Calculated properties

Cu2 Hf1 Se5 Sr2 (No. 12) by HISS+SOC → calculated band gap 1.01 eV
K1 O1 (No. 189) by DFT-PBEsol → calculated band gap 2.27 eV
Be3 Cd1 S3 Se1 (No. 25), uniaxial ε_[100] = +3%, ε<sub>⊥</sub> = 0 by hybrid DFT (HSE06) → calculated band gap 3.46 eV
Cd1 Pt2 Sr1 Zn1 (No. 119) by DFT (r2SCAN) → calculated band gap 0.00 eV